First-principles data

1. monoclinic Mg2 P4 Sr3 [C2/m], -1% biaxial strain parallel to (100): DFT (r2SCAN) cell volume per atom 24 Å³/atom
2. HfZrPt2AlBi [I-4], -1% uniaxial strain along [001]: DFT (r2SCAN) unit cell dimension a 6.367 angstrom, c-axis lattice parameter 12.54 angstrom, density 11.71 g cm⁻³, mean nearest-neighbor separation 2.667 angstrom, minimum distance from Bi to its nearest neighbors 2.812 angstrom, longest Bi–neighbour distance in the first coordination sphere 3.194 angstrom